HSE06//r2SCAN+rVV10 gives the removal of one surface atom as SiBr4(g) on β-Si3N4(10-10) with 6.8 HBr/nm² adsorbed on the bare surface (1.32 nm² cell) (remark: not checked against measurements; a rebuilt layer, which a real surface needn't reach; an upper bound) a ΔE_rem (minimum over sites found, any ligands supplied by the surface) of 0.94 eV.
RPBE//r2SCAN+rVV10 predicts that the removal of one surface atom as SiH4(g) on 4H-SiC(000-1) surface with every top C atom bearing one H, once 2.0 H/nm² have been adsorbed (0.98 nm² cell) (remark: not checked against measurements; a rebuilt layer, which a real surface needn't reach; an upper bound; on the hexagonally stacked one of this polytype's two terraces) has a ΔE_rem (minimum over sites found, any ligands supplied by the surface) of 4.40 eV.
r2SCAN+rVV10 gives the removal of one surface atom as H2O(g) on initially clean monoclinic WO3(001) with 2.8 HBr per nm² adsorbed (1.08 nm² cell) (remark: not checked against measurements; an upper bound) a ΔE_rem (minimum over sites found, any ligands supplied by the surface) of 1.30 eV.
r2SCAN+rVV10 gives the removal of one surface atom as RhBr3(g) on Br-covered Rh(111) at a coverage of 8.0 Br atoms/nm², starting from the clean surface (0.75 nm² cell) (remark: not checked against measurements; an upper bound; r2SCAN+rVV10's magnetism here may be an artefact) a ΔE_rem (minimum over sites found, any ligands supplied by the surface) of 5.40 eV.
rev-vdW-DF2//r2SCAN+rVV10 predicts that the removal of one surface atom as GeBr(g) on Ge(111) with top-site H termination (one H per top Ge atom) and 4.8 Br per nm² substituted for H (1.25 nm² cell) (remark: not checked against measurements; an upper bound) has a ΔE_rem (minimum over sites found, any ligands supplied by the surface) of 3.98 eV.
rev-vdW-DF2//r2SCAN+rVV10 gives the removal of one surface atom as Au(g) on H-covered Au(100) at a coverage of 3.0 H atoms/nm², starting from the clean surface (1.34 nm² cell) (remark: not checked against measurements; an upper bound) a ΔE_rem (minimum over sites found, any ligands supplied by the surface) of 4.00 eV.
HSE06//r2SCAN+rVV10 predicts that the removal of one surface atom as ZrF4(g) on rearranged form of bare monoclinic ZrO2(001), after replacing 2.8 O per nm² by 2 F each (1.07 nm² cell) (remark: not checked against measurements; an upper bound) has a ΔE_rem (minimum over sites found, any ligands supplied by the surface) of 5.24 eV.
HSE06//r2SCAN+rVV10 gives the removal of one surface atom as InO(g) on initially bare InP(110), after adsorbing 2.0 O per nm² (1.47 nm² cell) (remark: not checked against measurements; a rebuilt layer, which a real surface needn't reach; an upper bound; its electronic state is in doubt) a ΔE_rem (minimum over sites found, any ligands supplied by the surface) of 7.28 eV.
HSE06//r2SCAN+rVV10 gives the removal of one surface atom as H2O(g) on initially bare anatase TiO2(001) surface at an adsorbed HF coverage of 5.5 nm⁻² (1.28 nm² cell) (remark: not checked against measurements; a rebuilt layer, which a real surface needn't reach; an upper bound; the starting surface has a lower form) a ΔE_rem (minimum over sites found, any ligands supplied by the surface) of 0.84 eV.
r2SCAN+rVV10 predicts that the removal of one surface atom as AlF3(g) on rearranged form of fluorinated α-Al2O3(1-102), with terminal F and bridging F, after adsorbing 6.6 HF per nm² (1.22 nm² cell) (remark: not checked against measurements; a rebuilt layer, which a real surface needn't reach; an upper bound) has a ΔE_rem (minimum over sites found, any ligands supplied by the surface) of 3.10 eV.
RPBE//r2SCAN+rVV10 predicts that the removal of one surface atom as SiCl4(g) on initially unpassivated silicon (111), 2×2 adatom model with rest atoms, after adsorbing 7.8 chlorine atoms per nm² (1.53 nm² cell) (remark: not checked against measurements; a rebuilt layer, which a real surface needn't reach; an upper bound) has a ΔE_rem (minimum over sites found, any ligands supplied by the surface) of 2.19 eV.
r2SCAN+rVV10 predicts that the removal of one surface atom as NH3(g) on non-crystalline Si2N2O with surface densities of 1.7 NH2, 3.4 OH and 3.4 NH per nm², after adsorbing 5.1 HCl per nm² (1.18 nm² cell) (remark: not checked against measurements; a rebuilt layer, which a real surface needn't reach; an upper bound; one patch of a glass that a learned potential made; the starting surface has a lower form) has a ΔE_rem (minimum over sites found, any ligands supplied by the surface) of 1.64 eV.
rev-vdW-DF2//r2SCAN+rVV10 predicts that the removal of one surface atom as TiCl4(g) on tetragonal SrTiO3(001) with TiO2 termination, initially bare, after uptake of 14.9 HCl/nm² (1.21 nm² cell) (remark: not checked against measurements; a rebuilt layer, which a real surface needn't reach; an upper bound) has a ΔE_rem (minimum over sites found, any ligands supplied by the surface) of 2.06 eV.
RPBE//r2SCAN+rVV10 predicts that the removal of one surface atom as ZrO2(g) on initially bare ZrN(100), after adsorbing 2.4 O per nm² (0.84 nm² cell) (remark: not checked against measurements; a rebuilt layer, which a real surface needn't reach; an upper bound) has a ΔE_rem (minimum over sites found, any ligands supplied by the surface) of 5.30 eV.
r2SCAN+rVV10 predicts that the removal of one surface atom as Co(g) on initially bare Si-Co-Si-trilayer-terminated CoSi2(111) after adsorption of 0.9 N per nm² (1.10 nm² cell) (remark: not checked against measurements; a rebuilt layer, which a real surface needn't reach; an upper bound; r2SCAN+rVV10's magnetism here may be an artefact) has a ΔE_rem (minimum over sites found, any ligands supplied by the surface) of 5.32 eV.
HSE06//r2SCAN+rVV10 predicts that the removal of one surface atom as GeH2(g) on initially bare Si0.5Ge0.5(100), with buckled dimers (p(2×2)), after adsorbing 13.1 H per nm² (1.23 nm² cell) (remark: not checked against measurements; a rebuilt layer, which a real surface needn't reach; an upper bound; one random arrangement of the alloy) has a ΔE_rem (minimum over sites found, any ligands supplied by the surface) of 2.79 eV.
RPBE//r2SCAN+rVV10 predicts that the removal of one surface atom as WBr3(g) on Br-covered W(110) at a coverage of 14.2 Br atoms/nm², starting from the clean surface (0.85 nm² cell) (remark: not checked against measurements; a rebuilt layer, which a real surface needn't reach; an upper bound) has a ΔE_rem (minimum over sites found, any ligands supplied by the surface) of -0.14 eV.
RPBE//r2SCAN+rVV10 predicts that the removal of one surface atom as IrF3(g) on Ir(111), with a quarter layer of O in fcc hollows (2×2), after adsorbing 23.6 F per nm² (1.02 nm² cell) (remark: not checked against measurements; a rebuilt layer, which a real surface needn't reach; an upper bound) has a ΔE_rem (minimum over sites found, any ligands supplied by the surface) of 2.40 eV.
RPBE//r2SCAN+rVV10 predicts that the removal of one surface atom as Ag(g) on O-covered Ag(100) at a coverage of 6.0 O atoms/nm², starting from the clean surface (1.33 nm² cell) (remark: not checked against measurements; an upper bound) has a ΔE_rem (minimum over sites found, any ligands supplied by the surface) of 1.92 eV.
RPBE//r2SCAN+rVV10 predicts that the removal of one surface atom as AlBr3(g) on AlN(10-10) passivated by one NH2 on each outermost Al and one H on each outermost N, after replacing 6.5 NH2 per nm² by Br (0.93 nm² cell) (remark: not checked against measurements; an upper bound) has a ΔE_rem (minimum over sites found, any ligands supplied by the surface) of 2.14 eV.
r2SCAN+rVV10 gives the removal of one surface atom as Ti(g) on reconstructed C54 TiSi2(001) slab with 0.6 S per nm² adsorbed (1.57 nm² cell) (remark: not checked against measurements; a rebuilt layer, which a real surface needn't reach; an upper bound) a ΔE_rem (minimum over sites found, any ligands supplied by the surface) of 7.61 eV.